Computed values

According to HISS, an N dangling bond (backed by two Si) with Se in place of the N near the interface of SiO2 on Si3N4 (4.4 Å into the amorphous Si3N4 from interface 1) (remark: one site in one model; the glass itself may hold the carrier; the same calculation in HSE06 missed its lab check) has a (+2/+1) charge transition level above the VBM of amorphous Si3N4 of 0.89 eV.